Computed values

Calculations on Rb2NaRhF6 (Fm-3m) with N12 yield a calculated E_g (direct) of 2.072 eV.

Calculations on Al_Cu^0 (6-fold site) in LuCuAl (P31m) (27-atom cell) with r²SCAN yield an average outward breathing displacement of the defect's nearest neighbours of 0.092 Å and a greatest distance moved by any host atom of 0.101 Å.

With HSE, we obtain for a neutral Al-on-Y antisite (4-fold site) in Y5InAl2 (Fmmm) (32-atom cell, from the pure elements) (remark: doubtful: it includes the strain energy of another functional's geometry) an E_f of 0.1 eV.

With HSE, we obtain for Ca_Ba (site 2 of 2) in Ba2BiNbO6 (C2/c) (1 in 8) an energy of substitution of -0.1 eV.

With r²SCAN, we obtain for the (010) surface of W2Ga2Al7 (C2/m) (12.2 Å film) a calculated bandgap of 0.0 eV.

With GGA-PBEsol, we obtain for CoNi2Cu2Al5 (P4mm) a density of states within about 0.4 eV of the Fermi energy of 0.362 states/eV per atom, a spin polarisation in the vicinity of the Fermi level of 1.23 % and a highest spin magnetic moment among all atomic sites of 0.441 Bohr magnetons.

Calculations on GaGeSe (R-3m) with PET-OMat-S+D3(BJ) (machine-learned potential) yield a B_0 of 38 GPa.

Calculations on Lu_V in palmierite-type barium orthovanadate (1 in 4) with GGA-PBEsol yield an energy of substitution of 4.9 eV.

Calculations on v_V^0 in VMoC (P3m1) (27-atom cell, from the pure elements) with r²SCAN yield an E_f of 4.2 eV.

With GAM, we obtain for N_i^0 in Li4Ca3Si2N6 (C2/m) (30-atom cell) a calculated energy separation between the highest filled and lowest empty states of 0.828 eV.

Calculations on Ti3Ga (Pm-3m) with PET-MAD-S 1.6 (machine-learned potential) yield a heat of formation of -0.4 eV/atom.

Calculations on the (100) surface of Ag7Cu2 (C2/m) (17.3 Å film) with r²SCAN+SOC (remark: doubtful: it includes the strain energy of another functional's geometry) yield an E_surf of 1.3 J/m2.